Simulation summary

With r2SCAN meta-GGA, we obtain for Li4Si2H (Cmmm) a ρ_calc of 1.55 g/cm^3, a signed distance to the hull of all other phases (positive above) of -5 meV atom⁻¹, an atomization energy per atom of 2.88 eV per atom and a N(E_F) of 0.08 per eV per atom.
Calculations on TcSb (Pnma) with r2SCAN+rVV10 yield a ρ_calc of 10.02 g/cm^3, an atomization energy per atom of 4.67 eV per atom and a N(E_F) of 0.748 per eV per atom.
Calculations on Li2BaSnS4 (I-42m) with r2SCAN+rVV10 yield an electron band mass of 0.63 mₑ.
With r2SCAN+rVV10, we obtain for SrZn2As2 (P-3m1) a ρ_calc of 5.55 g/cm^3, a signed distance to the hull of all other phases (positive above) of -91 meV atom⁻¹ and an atomization energy per atom of 3.10 eV per atom.
Calculations on LiPrCl4 (P-6) (temperature: 300) with PET-OMat, anharmonic (SCPH), static frequency at 300 K, on a structure that the potential relaxed and DFT didn't yield a static-limit frequency of the softest q = 0 optical phonon at 300 K from SCPH with a machine-learned force field of -49 cm^-1.
With r2SCAN+D4, we obtain for GaNbOCl5 (P-1) a V/N of 27 A^3/atom.
Calculations on K2NiSb2 (Cmcm) with r2SCAN+rVV10 yield an E_f of -0.4 eV per atom.
With r2SCAN meta-GGA, we obtain for cubic Rb2TiF6 (Fm-3m) a V/N of 18 A^3/atom.